Simulation summary

crystal; symmetry; case; method; result; expt.
Li2RhH3; Immm; -; r²SCAN; formation enthalpy -0.45 eV per atom; -
monoclinic Co₃Se₄; -; -; r²SCAN+rVV10; "maximum local magnetic moment 2.04 Bohr magnetons; saturation magnetic polarisation J_s 0.00 T; magnitude of the spin polarization at the Fermi level 0.00 %; energy change from FM to the most stable non-FM ordering -63 meV per magnetic atom"; -
LaPa7O19; R3m; -; HSEsol; calculated band gap 3.55 eV; -
CdZnInSbTe2; Cm; -; r²SCAN+rVV10; compression modulus 45 GPa; -
KCu3O4; P4/mmm; -; r²SCAN+U; total magnetic moment per atom 0.00 μ_B/atom; -
molybdenum technetium beryllium silicide MoTc₄BeSi₂; I4/mcm; -; r²SCAN; formation enthalpy -0.36 eV per atom; -
NbTlI₃Br₃; R3; -; r²SCAN+rVV10; calculated smallest valence-to-conduction band separation at the same k-point 1.04 eV; -
thallium indium selenide Tl₃InSe₄; I-42m; -; r²SCAN+rVV10; volume 28.1 Å^3/atom; -
PbZrO3; Pbam; (110) surface; r²SCAN; surface energy per unit area 0.99 J m-2; -
MoPo₂; P6₃/mmc; -; r²SCAN+D4; "density 10.10 g/cm³; energy above the lowest-energy combination of other phases 68 meV atom⁻¹"; -
Pr₂BC₂; C2/m; -; r²SCAN; 300 K resistivity of 8-nm-wide square nanowires calculated with the r²SCAN functional 28.4 μΩ cm; -
Ni2TaAl; Fm-3m; -; r²SCAN+rVV10; "density 10.41 g/cm³; energy above the lowest-energy combination of other phases 12 meV atom⁻¹; crystal binding energy relative to isolated atoms 5.95 eV per atom; Fermi-level density of states 0.51 per eV per atom"; -
Pd₃As₂Se₄; C2/c; -; r²SCAN+rVV10; volume 21.4 Å^3/atom; -
SiC; P-3m1; -; r²SCAN; formation enthalpy -0.20 eV per atom; SiC (phase not stated): formation enthalpy = -65.3 kJ/mol (298 K, marked uncertain)
(010)-oriented Nb₂LaBaO₃N₃ surface; Pmc2₁; -; r²SCAN; surface energy per unit area 1.31 J m-2; -
cesium nickel selenide Cs₂NiSe₁₆; P42₁2; -; r²SCAN+rVV10; volume 30.6 Å^3/atom; -
Si₂Te₃; P-31m; -; r²SCAN+rVV10; volume 28.3 Å^3/atom; -
ZnMgSi₂N₄; P2₁; temperature: 300, grain: 20; r²SCAN; "lattice thermal conductivity along the most conductive direction at room temperature (BTE, r2SCAN) 40.21 W m-1 K-1; average LTC at room temperature excluding isotope scattering, from r2SCAN Boltzmann transport calculations 39.36 W m-1 K-1; τ_4ph⁻¹/τ_tot⁻¹ for heat-carrying modes (r2SCAN-BTE, T = 300 K) 2.5 %; mean free path above which phonons carry half of the heat at room temperature (Boltzmann transport, r²SCAN) 424.5 nm; r2SCAN phonon thermal conductivity in the a direction at room temperature from Boltzmann transport theory 38.00 W m-1 K-1; phonon thermal conductivity along b at room temperature from r²SCAN Boltzmann transport calculations 40.21 W m-1 K-1"; -
lithium telluride Li₂Te; P6₃/mmc; -; r²SCAN+D4 with the gap of HSE06; min. wavelength for anomalous dispersion (negative β_2) in a waveguide 792 nm; -
Nb₃TeIBr₃Cl₃; Cm; -; r²SCAN, static, by perturbation theory; "maximum static SHG coefficient for parallel polarizations 307.09 pm/V; powder-averaged static SHG coefficient 129.19 pm/V"; -
zirconium nitride ZrN; P6₃/mmc; -; anisotropic Eliashberg theory in r²SCAN; anisotropic Eliashberg T_c (r2SCAN) 0.0 K; ZrN (B1 (NaCl), Fm-3m): superconducting temperature = 9.8 K (maximum reported, may be off-stoichiometric)
iridium vanadium oxide IrV₂O₆; P4₂/mnm; (101) surface plane; r²SCAN; surface energy per unit area 0.95 J m-2; -
CdCu₂SiTe₂Se₂; Fmm2; -; strained cells' stresses (r²SCAN+rVV10); longitudinal modulus C_L as entered in AMSET 93 GPa; -
lithium beryllium phosphide LiBeP; P4/nmm; -; ensemble Monte Carlo (on r²SCAN's valleys corrected by HSE06); "average electron velocity over the first 50 nm at 100 kV/cm 1.61 10⁷ cm/s; electron drift velocity at 100 kV/cm 1.69 10⁷ cm/s"; -
lanthanum rhodium copper germanide La₂Rh₃CuGe₄; P-4m2; (001) surface plane; r²SCAN; surface energy per unit area 1.16 J m-2; -
NiPrSbO₆; P312; element: Ni; r²SCAN, harmonic; "lowest zone-centre optical mode frequency calculated with r2SCAN (negative if imaginary) 123 cm-1; highest optical phonon frequency at the Gamma point calculated with r2SCAN without LO/TO splitting 701 cm-1; lowest cell-doubling phonon frequency (r2SCAN, negative if imaginary) 36 cm-1; wavenumber of the largest imaginary mode at the r²SCAN level (written as negative, 0 if absent) 0 cm-1; max. phonon freq. (r2SCAN) 710 cm-1; r²SCAN mean phonon frequency 390 cm-1"; -
(111)-oriented Ca₆CBi₂ surface; Fm-3m; -; r²SCAN; work function 2.95 eV; -
ZnTaO3; P-1; -; the Bethe-Salpeter equation (on r²SCAN's bands); "energy spacing from the lowest singlet exciton (S_1) to the first nondark one 0.000 meV; splitting between the lowest singlet exciton and the first bright exciton 0.000 meV"; -
sodium aluminum sulfide NaAlS₂; Pbca; -; r²SCAN+rVV10; "rigidity modulus 20 GPa; E 51 GPa"; -
Ga₂GeS; I-42d; temperature: 900, bands: hse06, carriers: holes, doping: 19; strained cells' levels (r²SCAN, without spin-orbit coupling); hole deformation potential Ξ_h 1.2 eV; -
LiB; P63/mmc; -; time-dependent LDA; energy of the dominant peak in the electron energy-loss spectrum from time-dependent DFT 13.6 eV; -
Al₃Pt₂O₆H; P-3m1; -; r²SCAN+D4; compression modulus 232 GPa; -